MgV₄S₈ [P1̄] by DFT-r2SCAN → per-atom electron population of the occupied V(3d) states 3.7, mean energy of the filled vanadium 3d states measured from the valence band edge -2.52 eV, per-atom electron population of the occupied S(3p) states 4.7, mean energy of the filled sulfur 3p states measured from the valence band edge -3.35 eV
MoRh₄Pt₂ [P1] by DFT-r2SCAN → resistivity × MFP, worst axis 19.9 ×10⁻¹⁶ Ω m²